Compound  Symmetry  System  Method  Remark  Result
the gas-phase ligand exchange SiH2(CH3)2 + AlH3 → SiH3CH3 + AlH2(CH3)  -  -  ωB97M-V//ωB97X-D3(BJ)  not checked against measurements  activation enthalpy at 298 K (from separated reactants, singlet path) 83.3 kJ/mol
alpha-AlF$_{3}$ (01-12), 6-fold coordinated site  -  reaction Al(CH3)2* + F* + Al(CH3)3(g) → Al(CH3)3* + AlF(CH3)2(g) at a top Al atom (originally bonded to 6 F), lateral cell area of 1.92 nm²  HSE06-D3(BJ)//r2SCAN+rVV10  not checked against measurements  reaction energy of the ligand's uptake 0.55 eV
amorphous InGaZnO4 of low density (5.53 g/cm³)  -  hydroxyl's O at interstitial H (charge +1)  r2SCAN with half a core hole  such values missed their lab check; a learned potential made the glass; some sites aren't minima in HSE06; some sites include a lasting rearrangement of the glass  onset of the O K-edge absorption (where the cross-section reaches 0.25 Mb, with 1 eV broadening, calibrated to ZnO's measured peak, mean over 37 sites) 533.65 eV; onset of the O K-edge absorption (where the cross-section reaches 0.25 Mb, with 1 eV broadening, calibrated to ZnO's measured peak, lowest of 37 sites) 532.45 eV; onset of the O K-edge absorption (where the cross-section reaches 0.25 Mb, with 1 eV broadening, calibrated to ZnO's measured peak, highest of 37 sites) 534.97 eV; scatter (1σ) of the onset of the O K-edge absorption (over 37 sites) 0.66 eV; onset of the O K-edge absorption (where the cross-section reaches 0.25 Mb, with 1 eV broadening, calibrated to ZnO's measured peak, mean over the 7 sites where it's bonded to 1 Ga and 2 Zn) 534.55 eV; onset of the O K-edge absorption (where the cross-section reaches 0.25 Mb, with 1 eV broadening, calibrated to ZnO's measured peak, mean over the 6 sites where it's bonded to 2 In) 533.09 eV
the reaction SiH2I2* → SiHI2* + H* on Si-terminated PtSi(011) (axes b < a < c) precovered with 17.7 Pt per nm²  -  1.58 nm² cell  r2SCAN+rVV10//rev-vdW-DF2  the same calculation in rev-vdW-DF2 missed its lab check on clean surfaces' barriers; an adsorbed state may be short-lived; it may split as it lands; the saddle is mainly another motion than the bond's breaking  activation barrier from the adsorbed reactant 0.01 eV
cobalt monosilicide  P2$_{1}$3  one B atom captured by the Co monovacancy, relative to the vacancy-free host, B adjacent to 3 Co and 4 Si, B$_{2}$H$_{6}$ as B source and H$_{2}$ as by-product, pure Co as reservoir for the removed Co  r2SCAN+rVV10 on rescaled r2SCAN geometries  not checked against measurements  solution energy (without zero-point energy) 3.86 eV; solution energy (with zero-point energy from r2SCAN) 3.49 eV
Al(CH$_{3}$)$_{2}$* + NiCl$_{2}$* → Al(CH$_{3}$)$_{2}$Cl* + NiCl* on Ni(111)  -  -  rev-vdW-DF2  this method puts whole depositions too far uphill; a bond is so stretched that an adsorbate may be little more than its pieces; a pose with a barely broken bond is lower  reaction energy (each species adsorbed separately) 0.35 eV
single Mn adatom at an A step (with a square microfacet) of Al(111)  -  -  transition-state theory on r2SCAN+rVV10  this method missed its lab check on barriers; the adatom is metastable, as it's lower once it enters or rearranges the surface  rate per path of hopping along the step's foot (25 °C) 690000 s⁻¹; rate per path of hopping along the step's foot (100 °C) 1.5e+07 s⁻¹; rate per path of hopping along the step's foot (250 °C) 5.4e+08 s⁻¹; rate per path of hopping along the step's foot (400 °C) 3.9e+09 s⁻¹
indium phosphide  -  boron incorporated on the indium sublattice adjacent to hydrogen in an interstitial position, charge 0, spin 1/2, about C3v symmetry, nucleus: P with 4 In at 2.55 to 2.56 Å, 4.02 Å from the atom with the most spin, mean of 3 alike  PBEsol on HSE06 geometries  this charge is never the stable one; the isotropic part lacks core polarization; in a test radical the isotropic part was over 25% off the all-electron value  isotropic ³¹P hyperfine coupling a 37.3 MHz; axial ³¹P hyperfine coupling b (A∥ = a + 2b) 8.21 MHz